crystal & symmetry & functional & mixing energy relative to InAs and GaAs in the P42/mnm structure [meV atom⁻¹] \\
\hline
orthorhombic Ga$_3$InAs$_4$ & Amm2 & PET-OMat-S+D3(BJ) (machine-learned potential) & 16.57 \\
InGaAs2 & Cmmm & PET-OMat-S+D3(BJ) (machine-learned potential) & 10.90 \\